DFT results

Stillinger-Weber (force field) run on ordered Cd0.75Hg0.25S0.5Se0.5 (P3m1) finished: elastic constant C44 = 28.57 GPa, Poisson's ratio (Hill average) = 0.265, longitudinal speed of sound in a polycrystal = 4.067 km/s, transverse speed of sound in a polycrystal = 2.300 km/s, elastic Debye temperature = 256.0 K
r2SCAN meta-GGA run on Ag2CuTaTe4 (P-42m), at 6 GPa finished: lowest optical phonon at the zone centre (negative if imaginary) = 32.91 cm⁻¹, mean electronic relative permittivity = 9.175, long-wavelength refractive index (mean over directions) = 3.029
PET-OMat-S (machine-learned potential) run on Bi2Mn (Pnnm), lattice parameters set to MnSb2 values (remark: without LO-TO splitting) finished: highest zone-center phonon = 301 cm-1
DFT (PBEsol) run on InLu3S (Pm-3m) finished: density of states within about 0.2 eV of the Fermi level = 0.440 states/eV per atom, shear modulus (Hill average) = 43.52 GPa, Young's modulus (Hill average) = 110.2 GPa, elastic constant C11 = 200.9 GPa, elastic constant C12 = 17.46 GPa, elastic constant C44 = 25.06 GPa
MS1 run on TlTeS (P1), +1.5% biaxial strain in the (001) plane finished: volume = 33.3 Å³/atom
DFT (PBEsol) run on NaYRuH6 (F-43m), -2.4% biaxial strain in the (111) plane finished: volume = 9.0 Å³/atom
DFT-LDA run on ordered Cs0.5Rb0.5O (Imm2) finished: lowest optical phonon at the zone centre (negative if imaginary) = 89.46 cm⁻¹
mBEEF run on MgYAuAg (F-43m) finished: volume = 20.6 Å³/atom